Simulation summary

At the DFT-PBEsol level, BaCo2Bi2O in P4/mmm, tetragonal (-0.75% biaxial strain in the (001) plane) shows a density of states within about 0.2 eV of the Fermi level of 1.083 states/eV per atom, a spin polarisation near the Fermi level of -29.26 % and a largest spin moment on one atom of 1.346 μB.
At the DFT-PBEsol level, GeSi2O6 in C2, monoclinic (+1% biaxial strain in the (001) plane) shows a longest distance from Ge to its first shell of neighbours of 1.743 Å and a strain normal to the (001) plane of -0.336 %.
At the PET-OMat-S (machine-learned potential) level, CsB2C6 in Amm2, orthorhombic (-0.8% uniaxial strain along [010]) shows an energy relative to the unstrained cell of 1.207 meV/atom and a uniaxial stress, positive in tension of -2.980 GPa.
At the DFT-PBE level, a sheet of WTe2 (remark: doubtful) shows a formation energy of -0.06 eV/atom.